Crystal	Symmetry	System	Functional	V/N [A^3/atom]
GdNSc<sub>2</sub>Zn	P4/mmm	-	HSE	18.9
CSi<sub>7</sub>	Pm	+2% biaxial strain in the (100) plane	Tersoff (force field)	17.5